When Ar₂P₂S₅ in I4̄, No. 82 is calculated with r2SCAN+rVV10, the V/N is 28.9 A^3/atom. We ran PBE on Cr₃C₂N in R3̄m, No. 166 and found that its largest site-resolved magnetic moment is 0.48 μ_B, its saturation magnetization is 0.00 T, its unsigned degree of spin polarisation at E_F is 0.0 % and its energy of the lowest non-ferromagnetic order relative to the ferromagnetic state is -6 meV per magnetic atom. When Na₂Mo₃O₉ in P4/mmm, No. 123 is calculated with r2SCAN, the magnetization M is 0.00 μ_B/atom. We ran r2SCAN+rVV10 on InTeCl in P21/c and found that its theoretical density is 4.88 g cm⁻³, its energy relative to competing phases is 11 meV per atom and its E_coh is 3.00 eV/atom. When MnOF in Pnma, No. 62 is calculated with r2SCAN+U, the largest site-resolved magnetic moment is 3.24 μ_B, the saturation magnetization is 0.00 T and the energy of the lowest non-ferromagnetic order relative to the ferromagnetic state is -12 meV per magnetic atom. We ran r2SCAN+rVV10 on NiMn2VO6 in P-1 and found that its V/N is 9.8 A^3/atom. When Cs₂O in I4₁/amd, No. 141 is calculated with PBEsol, the magnetization M is 0.00 μ_B/atom. We ran PBEsol on Mg₂TiO₃(TeO₃) in P3̄, No. 147 (compare: mixture) and found that its volume calculated with the PBEsol functional is 12.70 A^3/atom and its formation energy calculated with the PBEsol functional is -2.387 eV/atom.